Calculated properties

Formula & Space group & Case & Functional & Remark & Result & lab value \\
\hline
monoclinic InAlGaN$_3$ & Cc, No. 9 & - & LAK & - & calculated bandgap 2.07 eV & - \\
Fe2Co3 & - & (0001) film, about 10 Å thick ({111} on the underlying cubic axes) & hybrid DFT (HSE06) & not the ground state & electronic DOS in a window of about ±0.2 eV centered on the Fermi energy 0.423 states/eV per atom; spin polarisation in the vicinity of the Fermi level -48.55 %; maximum local spin moment 3.115 Bohr magnetons & - \\
hexagonal CoCN$_2$ & P6$_3$/mmc, No. 194 & neutral N antisite on the C site, 32-atom cell & hybrid DFT (HSE06) & - & electronic DOS in a window of about ±0.4 eV centered on the Fermi energy 0.216 states/eV per atom & - \\
andalusite (Al$_2$SiO$_5$) & - & Ge atom occupying a Si lattice site, 1 in 4 & vdW-DF3-opt2 & - & calculated widest band gap in the vicinity of the Fermi level 4.242 eV; calculated occupied-unoccupied gap 4.242 eV & undoped Al2SiO5 (andalusite, Pnnm): band gap 9.2 eV (300 K, normal-incidence specular reflectance) \\
monoclinic Sn$_2$Zn$_2$As$_3$Sb & C2, No. 5 & Cd atom occupying a Zn lattice site, 1 in 8 & DFT (r2SCAN) & - & calculated occupied-unoccupied gap 0.078 eV & - \\
orthorhombic SiTe & Cmc2$_1$, No. 36 & sheet, 2 layers & DFT-LDA & - & ionisation energy 4.71 eV & - \\
tetragonal ScRbF$_2$Cl$_2$ & P4/mmm, No. 123 & neutral Cl vacancy, 24-atom cell & evGW@r²SCAN & - & calculated widest band gap in the vicinity of the Fermi level 5.103 eV; calculated occupied-unoccupied gap 3.600 eV & - \\
tetragonal Al$_2$CuCo$_2$ & I4/mmm, No. 139 & - & MACE-MPA-0 (machine-learned potential) & doubtful: it relaxed to a cell whose proportions differ from the given one's by over 8%; without LO-TO splitting & ω$_{max}$(Γ) 294 cm^-1 & - \\
monoclinic RuTiO$_3$ & P2$_1$/m, No. 11 & - & DFT (r2SCAN) & doubtful & conduction-band effective mass 1.33 m_e & - \\
monoclinic ZnSnCdO$_3$ & P2$_1$/m, No. 11 & (0 1 0)-oriented surface, 6.6 Å film & HISS & doubtful & calculated minimum direct band gap 2.409 eV & - \\
Ba2GeO2S2 & P21/m & - & DFT (r2SCAN) & - & conduction-band effective mass 0.61 m_e & - \\
monoclinic Ge$_3$AsP$_2$ & C2/m, No. 12 & sheet, 2 layers & rVV10 & - & calculated bandgap 0.92 eV & - \\